Simulation summary

We ran GGA-PBEsol on Cl diffusion in bulk Rh (remark: the same calculation in r2SCAN missed its lab check) and found that its migration barrier of the pair of substitutional Cl and a vacancy on Rh sites is 2.39 eV and its migration barrier of the Cl interstitial or interstitialcy is 1.51 eV.